DFT results

Task: estimate the SCAN+rVV10 result for trigonal CaPb<sub>2</sub>Te<sub>3</sub> (space group #164).
Answer: harmonic mean of the directional hole effective masses 0.182 m0

Q: What does LAK give for monoclinic SbAl<sub>7</sub>P<sub>2</sub>As<sub>6</sub> (space group #6) (remark: doubtful)?
A: The harmonic mean of the directional hole effective masses is 0.639 m0.

Task: estimate the r²SCAN+D3(BJ)-ATM result for ilmenite CdSnO3 (space group R-3) (+2.4% uniaxial strain along [1-100], other dimensions held) (remark: doubtful).
Answer: harmonic mean of the directional hole effective masses 3.006 m0

Task: estimate the mTASK result for Na2PtC6N6 (space group P-31m) (+1.5% biaxial strain in the (0001) plane) (remark: doubtful).
Answer: harmonic mean of the directional hole effective masses 4.470 m0

Task: estimate the DFT-PBEsol result for cubic RbBaHgBi (space group #216).
Answer: harmonic mean of the directional hole effective masses 0.373 m0, Hill shear modulus 14.03 GPa, Hill-averaged Young's modulus 34.97 GPa, elastic stiffness constant C<sub>11</sub> 37.07 GPa and elastic stiffness constant C<sub>12</sub> 15.90 GPa

Task: estimate the DFT (LDA) result for Ba2BiTaO6 (space group R-3) (+3.6% shear strain between [1-100] and [0001]) (remark: doubtful).
Answer: harmonic mean of the directional hole effective masses 0.418 m0

Q: What does DFT (r2SCAN) give for monoclinic RuAsSe (space group #14)?
A: The harmonic mean of the directional hole effective masses is 0.908 m0.

Task: estimate the r²SCAN+D3(BJ) result for monoclinic C<sub>4</sub>H<sub>5</sub>N<sub>2</sub>O<sub>3</sub>P (space group #14) (remark: doubtful).
Answer: harmonic mean of the directional hole effective masses 2.856 m0

Task: estimate the DFT-PBEsol result for cubic WSnO<sub>4</sub>.
Answer: harmonic mean of the directional hole effective masses 4.312 m0

Q: What does HLE17 give for orthorhombic lanthanum tantalate (remark: doubtful)?
A: The harmonic mean of the directional hole effective masses is 3.146 m0.

Task: estimate the hybrid DFT (HSE06) result for rhombohedral Rb<sub>2</sub>CaSe<sub>2</sub>O<sub>8</sub> (space group #166) (under biaxial strain of -0.75% in the (0001) plane) (remark: doubtful).
Answer: harmonic mean of the directional hole effective masses 7.669 m0

Q: What does DFT (r2SCAN) give for monoclinic BaSrBi<sub>4</sub>O<sub>12</sub> (space group #12) (+1.6% biaxial strain in (001), no Poisson relaxation) (remark: doubtful)?
A: The harmonic mean of the directional hole effective masses is 4.329 m0.

Task: estimate the DFT-PBEsol result for orthorhombic yttrium sulfide (Y<sub>2</sub>S<sub>3</sub>) (space group #70) (under biaxial strain of +2% in the (001) plane).
Answer: harmonic mean of the directional hole effective masses 0.549 m0, E<sub>strain</sub> 5.697 meV atom⁻¹ and average in-plane normal stress (+ tensile, − compressive) 1.949 GPa

Task: estimate the DFT (LDA) result for 2H-YCuO<sub>2</sub> (space group #194) (under biaxial strain of -3% in the (0001) plane) (remark: doubtful).
Answer: harmonic mean of the directional hole effective masses 1.845 m0

Task: estimate the DFT (r2SCAN) result for orthorhombic CaSe<sub>2</sub> (space group #33).
Answer: harmonic mean of the directional hole effective masses 0.455 m0

Q: What does DFT (r2SCAN) give for the rubidium silver copper telluride Rb2AgCuTe2 (space group No. 187) (keeping the K2AgCuTe2 lattice)?
A: The harmonic mean of the directional hole effective masses is 0.200 m0, the Hill shear modulus is 20.85 GPa, the Hill-averaged Young's modulus is 52.93 GPa, the elastic stiffness constant C<sub>11</sub> is 85.89 GPa and the elastic stiffness constant C<sub>12</sub> is 38.90 GPa.

Q: What does DFT (r2SCAN) give for CsTlPdSe2 (space group Imm2) (remark: doubtful)?
A: The harmonic mean of the directional hole effective masses is 1.121 m0.

Task: estimate the DFT (r2SCAN) result for tetragonal MoWO<sub>6</sub> (space group #99) (uniaxial strain ∥ [110]: -1.6%) (remark: doubtful: two programs disagree under PBEsol).
Answer: harmonic mean of the directional hole effective masses 2.113 m0 and E<sub>strain</sub> 5.277 meV atom⁻¹

Task: estimate the DFT (r2SCAN) result for kyanite (Al<sub>2</sub>SiO<sub>5</sub>) (under biaxial strain of -3.6% in the (100) plane).
Answer: harmonic mean of the directional hole effective masses 2.058 m0 and average in-plane normal stress (+ tensile, − compressive) -17.66 GPa

Task: estimate the mBJ result for rhombohedral CuGaTi<sub>2</sub>O<sub>6</sub> (space group #146) (under biaxial strain of -3.6% in the (10-10) plane) (remark: doubtful).
Answer: harmonic mean of the directional hole effective masses 6.438 m0

Task: estimate the DFT-PBEsol result for cubic calcium fluoride (CaF<sub>2</sub>) (space group #225) (uniaxial strain ∥ [111]: +0.5%).
Answer: harmonic mean of the directional hole effective masses 1.933 m0, E<sub>strain</sub> 0.088 meV atom⁻¹ and σ (uniaxial, tension positive) 0.430 GPa

Task: estimate the DFT-PBEsol result for tetragonal lead zinc tungstate (Pb<sub>2</sub>ZnWO<sub>6</sub>) (space group #87) (remark: doubtful).
Answer: harmonic mean of the directional hole effective masses 0.591 m0

Task: estimate the r²SCAN+rVV10 result for CO2 (space group Pa-3) (remark: doubtful).
Answer: harmonic mean of the directional hole effective masses 4.045 m0

Q: What does DFT-PBEsol give for cubic NaAu<sub>3</sub>HfTe<sub>4</sub> (space group #215) (under biaxial strain of +2.4% in the (001) plane)?
A: The harmonic mean of the directional hole effective masses is 0.308 m0, the E<sub>strain</sub> is 5.221 meV atom⁻¹ and the average in-plane normal stress (+ tensile, − compressive) is 1.171 GPa.